adsorbed CH2NH on Si-terminated Mo5Si3(110)
functional: rev-vdW-DF2
remark: this method missed its lab check
ΔE_ads (negative for stable adsorption): -2.27 eV
formation energy relative to CH4(g), NH3(g) and H2(g): 0.14 eV

atomic Cl adsorbed on fluorinated bixbyite Y2O3(111), with 9.3 F per nm², θ = 0.52 nm⁻²
functional: HSE06-D3//r²SCAN+rVV10
remark: not checked against measurements; the program warned about an electronic state; a self-trapped state could be lower; the gap nearly closes, so it's sensitive to the cell and method; one of several forms of this termination
binding energy to the surface (negative if bound): -0.60 eV
energy of adsorption from half an isolated Cl2 molecule: 0.72 eV

HfCl4 adsorbed on AlN(0001), with NH2 on three in four of the top Al atoms and NH3 on the rest, coverage 1.00 per nm², intact
functional: RPA@PBEsol//r²SCAN+rVV10
remark: not checked against measurements; the slab has an unscreened polarization field
binding energy to the surface (negative if bound): -1.42 eV

CF2 adsorbed on bare anatase TiO2(101), coverage 0.86 per nm², intact
functional: RPA+rSE@PBEsol//r²SCAN+rVV10
remark: not checked against measurements; at best metastable, as a reacted form is lower in r2SCAN+rVV10
binding energy to the surface (negative if bound): -1.09 eV

ClF3 adsorbed on the hydroxylated (0001) surface of α-Al2O3, with 15.3 bridging OH groups per nm², associative (non-dissociative) adsorption at 0.73 nm⁻²
functional: ωB97M-V//r²SCAN+rVV10
remark: not checked against measurements
binding energy to the surface (negative if bound): -0.79 eV

BH2OC(CF3)(CHC(CF3)(O))* on Rh(111)
functional: rev-vdW-DF2
remark: this method missed its lab check; a bond is so stretched that an adsorbate may be little more than its pieces; some starts fell apart, so it may be short-lived
ΔE_ads (negative for stable adsorption): -2.39 eV
formation energy against BH3(g), H2O(g), CH4(g), HF(g) and H2(g): 5.80 eV

cyclo[CH(SiCl3)CHCHCHCH] adsorbed on Si-terminated Mo3Si(110)
functional: RPBE//rev-vdW-DF2
remark: the same calculation in rev-vdW-DF2 missed its lab check
ΔE_ads (negative for stable adsorption): 0.46 eV
energy of formation from HCl(g), SiH4(g), CH4(g) and H2(g): 4.97 eV

TiBr4 adsorbed on α-cristobalite SiO2(101) with 2.4 OSiMe3 and 2.4 OH per nm², coverage 0.61 per nm², intact
functional: HSE06-D3//r²SCAN+rVV10
remark: not checked against measurements; distant slab atoms move, so it may depend on the cell's size; one of several forms of this termination
binding energy to the surface (negative if bound): -0.78 eV